Calculated properties

At the MACE-MPA-0 (machine-learned potential) level, hcp Cu in P63/mmc (+1% biaxial strain in the (11-20) plane) shows a lowest zone-center optical phonon frequency (negative if imaginary) of 96.99 cm⁻¹. According to PET-OMat-S (machine-learned potential), VTaS₈ in P422, tetragonal has a lowest zone-center optical phonon frequency (negative if imaginary) of 137.5 cm⁻¹. At the SevenNet-l3i5 (machine-learned potential) level, CoInO₃ in Pm3̄m, cubic shows a lowest zone-center optical phonon frequency (negative if imaginary) of -168.7 cm⁻¹. According to GGA-PBEsol, ScLiNa₂F₆ in Fm3̄m, cubic has a lowest zone-center optical phonon frequency (negative if imaginary) of -124.2 cm⁻¹. At the DFT-LDA level, Si₃Ge₅ in P4̄3m, cubic (biaxial ε∥ = -1%, (001) plane) shows a lowest zone-center optical phonon frequency (negative if imaginary) of 86.92 cm⁻¹. According to GGA-PBEsol, MgZnO2 in P4/mmm (-4.5% uniaxial strain along [100], other dimensions held) has a lowest zone-center optical phonon frequency (negative if imaginary) of 185.7 cm⁻¹ and an average ε∞ of 4.163. According to PET-MAD-S 1.6 (machine-learned potential), BiInZn₆ in R3̄m, rhombohedral has a lowest zone-center optical phonon frequency (negative if imaginary) of -41.77 cm⁻¹. At the MACE-MPA-0 (machine-learned potential) level, Cd₄S₃Se in Pmm2, orthorhombic (biaxial ε∥ = -0.8%, (001) plane) shows a lowest zone-center optical phonon frequency (negative if imaginary) of 36.13 cm⁻¹.